compound & symmetry & functional & remark & enthalpy of mixing ΔH_mix from the Pm-3m end members NiAl and CoAl [meV per atom] \\
\hline
CoNi2Al3 & P-3m1, no. 164 & GGA-PBEsol & doubtful: it includes the strain energy of another functional's geometry & 23.64 \\